Computed values

We ran DFT (r2SCAN) on the (101) surface of InPRu$_2$ [Pmmn] and found that its work function is 4.60 eV. We ran r²SCAN, from the Fermi surface on InNTi$_2$ [R-3m] and found that its average plasma frequency is 3.37 eV. When Fe$_4$O$_9$W [P-1] is calculated with r²SCAN+U, the ρ is 6.11 g/cm³ and the formation energy ΔE$_{cp}$ relative to the most competing phases is 44 meV atom⁻¹. When NbWO4 [I41md] is calculated with r²SCAN, for the best-conducting or the mean polarisation (remark: above a zero of ε1 at 1.88 eV that is too damped to count), the energy of the lowest-lying plasmon mode for the most conducting or the mean polarization is 11.27 eV. We ran DFT (r2SCAN) on Sr4RuO6 [R-3c] and found that its calculated band-gap energy is 0.53 eV. When BeSiTi [P6$_3$/mmc] (spin-orbit: if heavy) is calculated with DFT (r2SCAN), the electrical resistivity due to phonon scattering at 300 K in the direction of highest conductivity (r²SCAN plus any spin-orbit coupling correction) is 10.58 μΩ·cm, the r2SCAN electrical resistivity anisotropy ratio (max/min, including any SOC correction) is 1.42, the phonon-limited resistivity at 77 K from the Ziman formula (r2SCAN, including any spin-orbit correction) is 0.97 μΩ·cm, the temperature coefficient of the phonon-limited resistivity at 300 K is 0.436 % per K, the Drude relaxation time at 300 K (r2SCAN, with any spin-orbit correction) is 32.7 fs and the Drude plasma frequency from r2SCAN, SOC-corrected where applicable is 3.37 eV. When CNTh$_2$ [R-3m] is calculated with linear response in PBEsol, with spin-orbit coupling, the λ with SOC is 0.97. We ran DFT (r2SCAN) on Zr5Cu4 [I4/mmm] (remark: the magnetic order is undecided) and found that its site magnetic moment (max.) is 0.42 Bohr magnetons, its μ_0M_s is 0.00 T, its magnitude of the spin polarization at the Fermi level is 0.00 % and its energy of the lowest non-ferromagnetic order relative to the ferromagnetic state is -2 meV per magnetic atom. We ran DFT (r2SCAN) on the (130) surface of BaPbSi2O6 [Cmcm] and found that its surface energy σ is 0.83 J/m2. We ran DFT (r2SCAN) on MgCdSi2As4 [I-4] and found that its calculated band-gap energy is 1.58 eV. We ran HSE06 with spin-orbit coupling where it matters, at 300 K on Mg2In2SeS4 [P-3m1] and found that its conduction-band DOS effective mass from HSE06 is 0.21 m0. When NaPbAt3 [Imm2] is calculated with r²SCAN+rVV10, the ρ is 6.83 g/cm³ and the formation energy ΔE$_{cp}$ relative to the most competing phases is 37 meV atom⁻¹. When the (031) surface of AlGe8Sb [Imm2] is calculated with r²SCAN+rVV10 (remark: may be polar), the surface energy σ is 1.16 J/m2. When Ga$_4$O$_8$Si [C2/m] is calculated with DFT (r2SCAN), the compression modulus is 186 GPa. We ran r²SCAN, for the best-conducting or the mean polarisation on Al$_2$C$_2$Tb [P-3m1] and found that its photon energy at which the interband ε$_2$ reaches 1 for the best-conducting or the mean polarization is 1.22 eV and its energy of the lowest-lying plasmon mode for the most conducting or the mean polarization is 1.99 eV. When SSb$_4$Se$_5$ [P2$_1$] is calculated with r²SCAN+rVV10, the ρ is 5.35 g/cm³, the formation energy ΔE$_{cp}$ relative to the most competing phases is 34 meV atom⁻¹ and the energy of cohesion is 3.04 eV atom⁻¹.